Computed values

Formula  Symmetry  System  Method  Remark  Result
NaCl-type magnesium selenide  -  Bi<sub>Se</sub> center, 1 of 27 replaced  r2SCAN  -  net spin moment of the cell 1 μB; largest spin moment on one atom 0.317 μB
O<sub>6</sub>RhSmSr<sub>3</sub>  R-3c, no. 167  Pd<sub>Rh</sub> center, 1 of 4 replaced  PBEsol  -  net spin moment of the cell 21 μB; largest spin moment on one atom 5.033 μB
CdS<sub>3</sub>Zn<sub>2</sub>  Cm, no. 8  neutral V<sub>Zn</sub> center (site 4 of 4), 36-atom simulation cell  BEEF-vdW  doubtful: the moment doesn't fit the electron count, so bands are partly filled on this k-mesh  net spin moment of the cell 0.752 μB; largest spin moment on one atom 0.109 μB
TaTe<sub>8</sub>V<sub>3</sub>  P-6m2, no. 187  As<sub>Te</sub> center (site 4 of 4), 1 of 24 replaced  rVV10  doubtful  net spin moment of the cell 7.87 μB
Ge<sub>5</sub>NiPt<sub>4</sub>Ti<sub>5</sub>  Cm, no. 8  neutral V<sub>Ti</sub> center (site 1 of 5), 45-atom simulation cell  PBEsol  doubtful  net spin moment of the cell 0.217 μB; largest spin moment on one atom 0.021 μB
hexagonal barium titanate  -  P<sub>O</sub> center (site 1 of 2), 1 of 18 replaced  PBEsol+SOC  doubtful  net spin moment of the cell 0.207 μB; largest spin moment on one atom 0.060 μB; largest orbital moment on one atom, in size 0.000 μB
Ba<sub>4</sub>NiO<sub>8</sub>Sb  Cmmm, no. 65  neutral Ba<sub>i</sub> center, 28-atom simulation cell  r2SCAN  -  net spin moment of the cell 4 μB; largest spin moment on one atom 1.649 μB
Co<sub>3</sub>MgMnO<sub>8</sub>  C2, no. 5  neutral O<sub>i</sub> center, 26-atom simulation cell  N12  -  net spin moment of the cell 7.999 μB; largest spin moment on one atom 2.579 μB